Computed values

| compound | space group | functional | result |
|---|---|---|---|
| lithium iridium silicide Li2IrSi3 | P63/mmc, no. 194 | r2SCAN meta-GGA | bulk modulus 123 GPa |
| La2MnO2Cl4 | P-4m2 | r2SCAN+rVV10 | computed band gap 3.47 eV |